Simulation summary

Formula, Symmetry, Case, Theory, Result
Al2GaIn6N10Sc, C2, -, DFT (r2SCAN), calculated band-gap energy 0.89 eV
Nb4InC2Se, P-6m2, "(11-20) surface, 4.8 Å film", DFT (r2SCAN), ⟨dNN⟩ 2.275 Å; slab thickness between the outermost nuclei 4.187 Å; minimum atomic pair distance r_min 2.050 Å
AlGa3P3Sb, R3m, -, hybrid DFT (HSE06), calculated band-gap energy 0.50 eV
CoCs3H6, Fm-3m, "(110) slab, 9.3 Å film", hybrid DFT (HSE06), surface energy per unit area 0.31 J m-2